First-principles data

| formula | case | functional | remark | total cross section for ionization by electron impact at 15 eV [Å²] | total cross section for ionization by electron impact at 20 eV [Å²] | total cross section for ionization by electron impact at 30 eV [Å²] | total cross section for ionization by electron impact at 50 eV [Å²] | total cross section for ionization by electron impact at 70 eV [Å²] | total cross section for ionization by electron impact at 100 eV [Å²] |
|---|---|---|---|---|---|---|---|---|---|
| gaseous CF3OCH3 | name: methyl trifluoromethyl ether | binary-encounter-Bethe (BEB) theory on G0W0 levels//ωB97X-D3(BJ) | not checked against measurements | 0.171 | 1.32 | 4.12 | 7.27 | 8.56 | 9.11 |
| gaseous TeO2F2 | name: difluorodioxotellurium | binary-encounter-Bethe (BEB) theory on G0W0 levels//ωB97X-D3(BJ) | not checked against measurements | 0.315 | 1.68 | 4.36 | 7.19 | 8.27 | 8.66 |
| gaseous FSO3H | name: fluorosulfonic acid | binary-encounter-Bethe (BEB) theory on G0W0 levels//ωB97X-D3(BJ) | not checked against measurements | 0.187 | 1.33 | 3.81 | 6.55 | 7.66 | 8.09 |
| gaseous B(OH)3 | name: trihydroxyborane | binary-encounter-Bethe (BEB) theory on G0W0 levels//ωB97X-D3(BJ) | not checked against measurements | 0.360 | 1.66 | 3.99 | 6.33 | 7.16 | 7.37 |
| gaseous ClF4 | name: chlorine tetrafluoride | binary-encounter-Bethe (BEB) theory on G0W0 levels//ωB97X-D3(BJ) | not checked against measurements | 0.0762 | 1.04 | 3.42 | 6.14 | 7.33 | 7.89 |
| gaseous C2F6 | name: hexafluoroethane | binary-encounter-Bethe (BEB) theory on G0W0 levels//ωB97X-D3(BJ) | not checked against measurements | 0.0108 | 0.743 | 3.47 | 6.95 | 8.58 | 9.47 |
| gaseous ClO2F | name: fluorodioxochlorine | binary-encounter-Bethe (BEB) theory on G0W0 levels//ωB97X-D3(BJ) | not checked against measurements | 0.179 | 1.13 | 3.19 | 5.44 | 6.35 | 6.70 |